First-principles data

Crystal; System; Theory; Remark; Result
SiCl4 adsorbed on fluorinated hexagonal La2O3(0001), with 15.0 F per nm²; 0.83 intact molecules per nm²; RPBE-D3//r²SCAN+rVV10; "not checked against measurements; one of several forms of this termination; the surface is metastable, as it has a lower form"; adsorption energy (negative if bound) -0.38 eV
HCHO adsorbed on Rh(211); -; rev-vdW-DF2; this method missed its lab check; "adsorption energy (negative if bound) -1.44 eV; formation energy (against CH4(g), H2O(g) and H2(g)) 0.90 eV"